{"formula": "BiSeCl", "sg": "Pnma, No. 62", "xc": "AMSET (on r²SCAN's bands)", "electron mobility in the photodiode [cm²/(V s)]": 21.6, "hole mobility in the photodiode [cm²/(V s)]": 4.0}
{"formula": "ZnCN2", "sg": "I-42d, No. 122", "xc": "AMSET (on r²SCAN's bands)", "electron mobility in the photodiode [cm²/(V s)]": 17.4, "hole mobility in the photodiode [cm²/(V s)]": 6.0}